First-principles data

* ferroelectric LN, Ir_Nb center: DD-RSH-CAM distance between Ir and its nearest neighbor O in the +3 charge state 1.81 angstrom, off-centre displacement of the Ir atom at charge +3 0.32 angstrom, distance between Ir and its nearest neighbor O in the +2 charge state 1.80 angstrom, off-centre displacement of the Ir atom at charge +2 0.22 angstrom, distance between Ir and its nearest neighbor O in the +1 charge state 1.82 angstrom, off-centre displacement of the Ir atom at charge +1 0.11 angstrom